amorphous SiO₂ surface carrying 4.1 × 10¹⁴ OH/cm², gain peak (mostly the antisymmetric C-H stretch of CH2 bonded to two C) in the infrared difference spectrum (after less before, reacting groups only, field normal to the surface, 20 cm-1 line width) of the step O-H* + SiMe3(NC4H8) → O-SiMe2(NC4H8)* + CH4, lateral cell size 1.5 nm² by r2SCAN+rVV10 (remark: not checked against measurements; one small patch, and a learned potential made the glass; the product may have lower forms) -> per-cell gain in infrared absorption intensity, given as that of one equally tall line 22 km/mol
Ge(100)-(2×1), with one OH and one H on each dimer, and every OH on the same side of the row, gain peak (mostly the bend of OH bonded to Ge) in the infrared difference spectrum (after less before, reacting groups only, field normal to the surface, 20 cm-1 line width) of the step O-H* + Hf(NMe2)4 → O-Hf(NMe2)3* + HNMe2, 1.3 nm² cell by r2SCAN+rVV10 (remark: not checked against measurements; the product may have lower forms) -> per-cell gain in infrared absorption intensity, given as that of one equally tall line 5.2 km/mol